First-principles data

[r2SCAN-D4/SMD//B3LYP-D4] aqueous Si-Br hydrolysis on post-halogen-etch Si (Si(SiH₃)₃-Br cluster) with H₃O⁺ as the acid, 6 extra explicit H2O, [etchant] = 1 M, associative pathway (remark: this method missed its lab check; the change with temperature is unreliable; probably too high, as the hydronium must stay beside the bond): log10 of the reaction rate per bond in 1/s from the Eyring equation at 80 °C with 1 M etchant = 5.7, log10 of the reaction rate per bond in 1/s from the Eyring equation at 160 °C with 1 M etchant = 5.1
[HSE06] baddeleyite-type hafnium oxide, Sc atom occupying a Hf lattice site complexed with a F atom occupying an O lattice site, global-minimum configuration found for each charge state (remark: the supercell may bias an open shell's anisotropy; not checked against measurements): E_f(strained) − E_f(unstrained) for q = +1 at E_F = E_VBM, hydrostatic ΔV/V_0 = -1.5% = 3 meV, E_f(strained) − E_f(unstrained) for q = +1 at E_F = E_VBM, hydrostatic ΔV/V_0 = +1.5% = -20 meV, ΔE_form (-2% biaxial strain, (001) plane, q = +1, E_F at VBM) = -40 meV, ΔE_form (+2% biaxial strain, (001) plane, q = +1, E_F at VBM) = -51 meV, strain-induced shift in formation energy for charge state q = +1 with E_F at the valence band maximum, uniaxial stress along [100], ε = -1% = -7 meV, strain-induced shift in formation energy for charge state q = +1 with E_F at the valence band maximum, uniaxial stress along [100], ε = +1% = -4 meV
[HSE06] baddeleyite (zirconia), Sn atom occupying a Zr lattice site, M_tot = 1 μ_B at q = +1, M_tot = 0 μ_B at q = 0 (remark: the host also self-traps holes; from an extrapolated curve; such barriers missed their lab check, and real ones can be far lower): E_b,p (classical, CC diagram, q = 0 before capture) = 0.14 eV, Marcus barrier height for hole trapping at the defect with charge 0 = 0.15 eV
[r2SCAN+rVV10] a free-standing (101) film of 6 cation layers cut from anatase (I41/amd) TiO2, 2×1 cell, bare, doped with 1 Hf for Ti per 39 Å² cell, dopants in the outermost cation layer (remark: not checked against measurements): solution energy (taking up monoclinic HfO2 and giving off rutile TiO2) = 0.486 eV per Hf, doping-induced change in the vacuum level difference (dopant-side surface minus opposite surface) = 0.16 eV
[r2SCAN ΔSCF] amorphous In-Ga-Zn oxide (In:Ga:Zn = 2:3:1), In atom (neighbours O at 2.01, 2.15, 2.16, 2.19, 2.35 and 2.37 Å; nearest metal In at 3.01 Å), defect-free, quenched sample 6 (remark: not checked against measurements; a learned potential made the glass): In 3d XPS binding energy shift vs. the mean over In atoms in the defect-free film = 0.04 eV
[rev-vdW-DF2] bare (111)-oriented nickel surface, ordered monolayer of the carboxylic acid C13H23F3O2 (R-COOH → RCOO* + ½ H2, R = 12,12,12-trifluorododecyl), grafting density 3.21 molecules/nm², 1 per simulation cell (remark: not checked against measurements; uncertain by about 0.2 μB): FM slab spin moment difference, coated minus uncoated = 0.1 μB per molecule
[HSE06 ΔSCF on r2SCAN geometries] zinc blende ZnS, S vacancy complexed with an Ag atom occupying a Zn lattice site, charge -1, atom: Zn with 3 S at 2.40 Å and 1 Ag at 2.66 Å, 2.0 Å from the defect (remark: such values missed their lab check, which had only other elements): Zn 2p core-level shift relative to the perfect crystal = -0.30 eV
[DD-RSH-CAM] magnesium aluminate spinel [Fd-3m], Bi atom occupying an Al lattice site (remark: a charge may not be stable): emission linewidth at 300 K for electron capture by the +1 charge state = 0.82 eV
[rev-vdW-DF2] decomposition of SiFI₃* into SiFI₂* and I* over the Mo/Si-terminated (110) facet of MoSi₂ in its tetragonal phase (remark: not checked against measurements): energy change of the surface reaction, each species adsorbed on its own = -0.70 eV
[DLPNO-CCSD(T)/CBS//B3LYP-D4 plus ωB97M-V/SMD solvation] the aqueous cleavage of the Si-Si bond of SiH2(SiH3)-SiH3 (a cluster model of silicon) by F⁻, 4 further explicit waters, etchant at 1 mol/L, associative path (remark: this method missed its lab check): G(product complex) − G(separated reactants) at 25 °C = -18.8 kJ/mol
[r2SCAN on HSE06 geometries] monoclinic gallium oxide, Sr atom occupying a Ga lattice site, charge +2, spin 3/2, on the Ga site with 6 O at a mean 2.00 Å, about Cs symmetry, nucleus: Ga with 4 O at 1.81 to 1.87 Å, 3.89 Å from the atom with the most spin, mean of 2 alike (remark: a lower, rearranged state exists; a state with opposed spins is lower; the ground state is unsure): integrated spin magnetization in the atom's Voronoi volume = -0.004 electrons
[rev-vdW-DF2] reaction Ir(C2H4)2(Cp)* → Ir(C2H4)2* + (Cp)* on Ir(111) precovered with 5.6 NH per nm², in-plane cell area 1.61 nm² (remark: this method missed its lab check on clean surfaces' barriers; the layer rearranges into a lower form than its reference; counts from the reactant's rearranged layer; the search may have missed a lower arrangement of the layer; a lower path, on which other bonds change too, may exist; the saddle is mainly another motion than the bond's breaking): reaction barrier measured from the adsorbed reactant = 1.81 eV